Calculations on TlGeBrF2 in P21/m with r²SCAN+rVV10 yield an energy above hull of 63 meV/atom, a cohesive energy of 3.62 eV/atom, a density of 5.60 g/cm³ and a formation energy with spin-orbit coupling of -1.642 eV/atom.
With DFT-r2SCAN, we obtain for Ag<sub>5</sub>Au<sub>4</sub>Zn<sub>2</sub> in No. 10 an interband ε2 (3 eV) of 5.2 and an interband ε2 (5 eV) of 3.8.
Calculations on AgScS<sub>2</sub> in No. 12 with r²SCAN + spin-orbit coupling yield a valence spin splitting of 0.00 meV, a valence spin splitting coefficient α of 0.00 eV Å, a conduction spin splitting of 0.00 meV and a conduction spin splitting coefficient α of 0.00 eV Å.
Calculations on C<sub>2</sub>H<sub>5</sub>CdN<sub>3</sub>O<sub>5</sub>S in No. 2 with r²SCAN+rVV10 yield an elastic constant (C44) of 18.6 GPa, an elastic constant (C55) of 17.6 GPa, an elastic constant (C66) of 16.0 GPa, an elastic constant (C14) of -5.2 GPa, an elastic constant (C15) of -10.4 GPa and an elastic constant (C16) of 0.2 GPa.